Simulation summary

SiGe (Pm), neutral Si vacancy (site 3 of 4), 32-atom cell, Ge-rich; PBEsol (remark: doubtful); defect formation enthalpy ΔHf 2.34 eV
monoclinic KO3Cl (P21/m), (010) surface, 8.4 Å film; PBE+D3; conduction band minimum below the vacuum level 2.04 eV